Calculated properties

| Compound | Symmetry | System | Method | Remark | E_surf [J m⁻²] |
|---|---|---|---|---|---|
| GaAlO3 | R3c | (11-20) surface, 7.3 Å film | PET-OMAD-S (machine-learned potential) | - | 1.72 |
| orthorhombic ScVGe₂ | Pmn2₁ | (100) face, 5.6-Å-thick slab | DFT-PBE | - | 1.17 |
| rock-salt PbTe | Fm-3m | (001) surface, 6.4 Å film | PET-OMat-S (machine-learned potential) | - | 0.08 |
| Heusler ZrCu₂Al | Fm3̄m | (110) face, 6.6-Å-thick slab | SevenNet-l3i5 (machine-learned potential) | - | 1.55 |
| orthorhombic PtNiSi₂ | Pmn2₁ | (100) face, 7.0-Å-thick slab | PET-OMAD-S (machine-learned potential) | - | 1.85 |
| ferroelectric LiNbO3 | R3c | (11-20) surface, 7.7 Å film | DFT-PBEsol | - | 1.23 |
| LiCoAs | P4/nmm | (001) surface, 6.1 Å film | DFT-PBEsol | - | 0.44 |
| rutile GeO2 | P42/mnm | (101) surface, 7.3 Å film | rigid-ion Morse (force field) | - | 2.14 |
| MgZnO2 | Cm | (010) surface, 6.5 Å film | MACE-MPA-0 (machine-learned potential) | - | 1.13 |
| PdSn4 | Ccce | (001) surface, 6.4 Å film | PET-OMAD-S (machine-learned potential) | - | 0.74 |
| tetragonal BaMn₂As₂ | I4/mmm | (101) face, 7.5-Å-thick slab | PET-OMat-S (machine-learned potential) | not the ground state | 0.79 |
| ZrTiO4 | C2/m | (001) surface, 7.2 Å film | rigid-ion Morse (force field) | - | 2.60 |
| ZnSiO3 | C2/m | (001) surface, 11.0 Å film | DFT-PBE | doubtful: it includes the strain energy of another functional's geometry | 0.64 |
| alpha-MoGe₂ | - | (001) face, 8.5-Å-thick slab | PET-MAD-S 1.6 (machine-learned potential) | - | 2.51 |
| orthorhombic NiGe | Pnma | (001) face, 8.8-Å-thick slab | DFT-r2SCAN | - | 1.57 |
| FeSi-type RuGe | - | (001) face, 7.2-Å-thick slab | DFT-PBE | doubtful: it includes the strain energy of another functional's geometry | 1.58 |